Computed values

Formula	Case	Functional	Remark	Result
the aqueous cleavage of the Si-C bond of Si(OH)F2-CH3 (a cluster model of a low-k organosilicate) by HF2⁻	3 further explicit waters, etchant at 1 mol/L, associative path	ωB97M-V/C-PCM//B3LYP-D4	this method missed its lab check	ΔG(INT3, adduct) vs. separated reactants at 25 °C 18.8 kJ mol⁻¹; Gibbs energy of the fourth transition state relative to the separated reactants (Si-C breaks and H transfer, 25 °C) 125.7 kJ/mol; relative Gibbs energy of the post-reaction complex (25 °C, separated reactants as zero) -106.3 kJ mol⁻¹
the aqueous cleavage of the Si-N bond of SiF3-NHSiH3 (a cluster model of silicon nitride) by H2F3⁻	3 further explicit waters, etchant at 1 mol/L, associative path	r2SCAN-D4/SMD//B3LYP-D4	this method missed its lab check	ΔG(INT3, adduct) vs. separated reactants at 25 °C -68.5 kJ mol⁻¹; Gibbs free energy of the fourth transition state (H transfer) relative to the separated reactants at 25 °C -52.2 kJ mol⁻¹; Gibbs free energy of the fourth intermediate (adduct) relative to the separated reactants at 25 °C -56.6 kJ mol⁻¹; Gibbs energy change from the separated reactants to the fifth transition state (Si–N bond rupture) at 25 °C -30.3 kJ mol⁻¹; relative Gibbs energy of the post-reaction complex (25 °C, separated reactants as zero) -66.5 kJ mol⁻¹
Si–N bond cleavage in Si(NH₂)₂F-NHSiH₃ (silicon nitride cluster model) via acid hydrolysis with aqueous H₃O⁺	2 further explicit waters, etchant at 1 mol/L, associative path	r2SCAN-D4/SMD//B3LYP-D4	this method missed its lab check	ΔG(INT3, adduct) vs. separated reactants at 25 °C -63.4 kJ mol⁻¹; ΔG(TS4) vs. separated reactants (2 H transfers, 25 °C) -52.8 kJ mol⁻¹; Gibbs free energy of the fourth intermediate (adduct) relative to the separated reactants at 25 °C -108.4 kJ mol⁻¹; Gibbs energy change from the separated reactants to the fifth transition state (Si–N bond rupture) at 25 °C -92.5 kJ mol⁻¹; relative Gibbs energy of the post-reaction complex (25 °C, separated reactants as zero) -125.8 kJ mol⁻¹
the aqueous cleavage of the Si-N bond of Si(NH2)2F-NHSiH3 (a cluster model of silicon nitride) by HF2⁻	3 further explicit waters, etchant at 1 mol/L, associative path	DLPNO-CCSD(T)/CBS//B3LYP-D4 plus ωB97M-V/SMD solvation	this method missed its lab check	ΔG(INT3, adduct) vs. separated reactants at 25 °C 3.8 kJ mol⁻¹; Gibbs free energy of the fourth transition state (H transfer) relative to the separated reactants at 25 °C 21.7 kJ mol⁻¹; Gibbs free energy of the fourth intermediate (adduct) relative to the separated reactants at 25 °C 18.4 kJ mol⁻¹; Gibbs energy change from the separated reactants to the fifth transition state (Si–N bond rupture) at 25 °C 21.9 kJ mol⁻¹; relative Gibbs energy of the post-reaction complex (25 °C, separated reactants as zero) -46.8 kJ mol⁻¹
reaction of Si(NH₂)₃–N(CH₃)SiH₃ (model compound for SiCN) with HF and the H₃O⁺ ion that cleaves the Si–N linkage in water	3 further explicit waters, etchant at 1 mol/L, its parts already together, associative path	ωB97M-V/SMD//B3LYP-D4	this method missed its lab check	ΔG(INT3, adduct) vs. separated reactants at 25 °C -155.7 kJ mol⁻¹; Gibbs free energy of the fourth intermediate (adduct) relative to the separated reactants at 25 °C -121.7 kJ mol⁻¹; G(TS5) − G(separated reactants) for H transfer at 25 °C -118.5 kJ mol⁻¹; free energy of intermediate 5 (adduct) at 25 °C with respect to the separated reactants -132.1 kJ mol⁻¹; Gibbs free energy of TS6 (Si-N bond cleavage) relative to the separated reactants at 25 °C -113.8 kJ mol⁻¹; relative Gibbs energy of the post-reaction complex (25 °C, separated reactants as zero) -207.2 kJ mol⁻¹
aqueous cleavage of the Si-H bond of Si(NH2)3-H (a cluster model of hydrogen-rich nitride or polysilazane) by water	3 further explicit waters, in pure water, associative path	ωB97M-V/C-PCM//B3LYP-D4	this method missed its lab check	ΔG(INT3) vs. separated reactants (bond broken, new group on the center, 25 °C) -0.7 kJ mol⁻¹; Gibbs free energy of the fourth transition state (H transfer) relative to the separated reactants at 25 °C 9.3 kJ mol⁻¹; relative Gibbs energy of the post-reaction complex (25 °C, separated reactants as zero) -88.1 kJ mol⁻¹
the aqueous cleavage of the Si-N bond of Si(NH2)2(OH)-N(SiH3)2 (a cluster model of silicon nitride) by HF	3 further explicit waters, etchant at 1 mol/L, associative path	ωB97M-V/SMD//B3LYP-D4	this method missed its lab check	ΔG(INT3, adduct) vs. separated reactants at 25 °C -65.1 kJ mol⁻¹; Gibbs free energy of the fourth intermediate (adduct) relative to the separated reactants at 25 °C 6.0 kJ mol⁻¹; G(TS5) − G(separated reactants) for H transfer at 25 °C 9.4 kJ mol⁻¹; free energy of intermediate 5 (adduct) at 25 °C with respect to the separated reactants -3.3 kJ mol⁻¹; Gibbs free energy of TS6 (Si-N bond cleavage) relative to the separated reactants at 25 °C 0.5 kJ mol⁻¹; relative Gibbs energy of the post-reaction complex (25 °C, separated reactants as zero) -67.6 kJ mol⁻¹
Y-O bond-breaking step in the wet etch of Y(OH)₂(H₂O)-OSi(OH)₃ (cluster model of Y silicate) by aqueous H₂O₂ (O-O bond retained)	3 further explicit waters, etchant at 1 mol/L, a path on which the metal first binds the new group	ωB97M-V/C-PCM//B3LYP-D4	this method missed its lab check; includes the metal's uptake of water; the metal may hold too few waters; forms with a further bridge, which can be much lower, were left out	free-energy change from the separated reactants to the third intermediate at 25 °C (scissile bond intact, incoming non-water group coordinated to the metal) -72.0 kJ mol⁻¹; Gibbs free energy of the fourth transition state (Y-O bond cleavage) relative to the separated reactants at 25 °C -45.0 kJ mol⁻¹; relative Gibbs energy of the post-reaction complex (25 °C, separated reactants as zero) -51.1 kJ mol⁻¹
aqueous cleavage of the Si-N bond of SiF2-NH in the ring SiF2NH(SiH2NH)2 (a cluster model of silicon nitride) by F⁻	3 further explicit waters, etchant at 1 mol/L, associative path	ωB97M-V/C-PCM//B3LYP-D4	this method missed its lab check	ΔG(INT3, adduct) vs. separated reactants at 25 °C -4.0 kJ mol⁻¹; Gibbs free energy of the fourth transition state (Si-N bond cleavage) relative to the separated reactants at 25 °C -1.4 kJ mol⁻¹; relative Gibbs energy of the post-reaction complex (25 °C, separated reactants as zero) -47.4 kJ mol⁻¹
aqueous-phase attack of the OH⁻ ion that cleaves the Si–N bond of Si(OH)₃-NH₂ (a cluster representing silicon nitride)	3 further explicit waters, etchant at 1 mol/L, associative path	LC-ωPBE-D3(BJ)/SMD//B3LYP-D4	this method missed its lab check	ΔG(INT3, adduct) vs. separated reactants at 25 °C -6.2 kJ mol⁻¹; Gibbs free energy of the fourth transition state (Si-N bond cleavage) relative to the separated reactants at 25 °C -0.1 kJ mol⁻¹; relative Gibbs energy of the post-reaction complex (25 °C, separated reactants as zero) -44.0 kJ mol⁻¹
the aqueous cleavage of the Al-O bond of Al(OH)2(H2O)-OSi(OH)3 (a cluster model of a silicate of Al) by HF2⁻ with NH4⁺	3 further explicit waters, etchant at 1 mol/L, its parts already together, a path on which the metal first binds the new group	r2SCAN-D4/SMD//B3LYP-D4	this method missed its lab check; includes the metal's uptake of water; the metal may hold too few waters; forms with a further bridge, which can be much lower, were left out	free-energy change from the separated reactants to the third intermediate at 25 °C (scissile bond intact, incoming non-water group coordinated to the metal) -53.9 kJ mol⁻¹; relative Gibbs energy of the post-reaction complex (25 °C, separated reactants as zero) -65.0 kJ mol⁻¹
the aqueous cleavage of the Si-O bond of Si(OH)F2-OSi(OH)3 (a cluster model of SiO2) by water	3 further explicit waters, in pure water, associative path	ωB97M-V/SMD//B3LYP-D4	this method missed its lab check	ΔG(INT3, adduct) vs. separated reactants at 25 °C 31.3 kJ mol⁻¹; Gibbs free energy of the fourth transition state (Si-O bond cleavage) relative to the separated reactants at 25 °C 34.1 kJ mol⁻¹; relative Gibbs energy of the post-reaction complex (25 °C, separated reactants as zero) 12.9 kJ mol⁻¹